Formula & Symmetry & Case & Theory & Remark & Result \\
\hline
MnCN2 (manganese carbodiimide) & P-6m2, #187 & at the lattice parameters of FeCN2 & DFT-r2SCAN & - & maximum phonon frequency at Γ (simulation cell) 2289 1/cm; largest atomic spin magnetic moment 4.229 Bohr magnetons \\
LaY3O6 & Cm & - & DFT-PBEsol & - & maximum phonon frequency at Γ (simulation cell) 581.4 1/cm; La2O3–Y2O3 mixing energy (P-3m1 endmembers as reference) 16.60 meV/atom \\
WAlSeS3 & Amm2, #38 & - & SevenNet-l3i5 (machine-learned potential) & - & maximum phonon frequency at Γ (simulation cell) 446.5 1/cm \\
CuCN2 (copper carbodiimide) & Cmcm, #63 & at the lattice parameters of NiCN2 & DFT-HSE06 & doubtful: the cells may be in different spin or electronic states, so their differences needn't come from the stated change & maximum phonon frequency at Γ (simulation cell) 2038 1/cm \\